Computed values

Calculations on Nb self-diffusion along the Σ3 (111)[1-10] symmetric tilt grain boundary in bcc Nb with GGA-PBEsol (remark: the same calculation in r2SCAN missed its lab check; the interface's composition is only metastable; a lower structure of the clean boundary exists) yield a formation energy of the Nb vacancy of -0.19 eV and a formation energy of the Nb self-interstitial of 0.59 eV.